Computed values

According to optPBE-vdW, monoclinic In₂Te₂BrI (Cm) has a bulk elastic modulus of 12 GPa.

According to PBEsol, tetragonal Cd₂ZnSe₂Te (I-4m2) has a bulk elastic modulus of 51 GPa.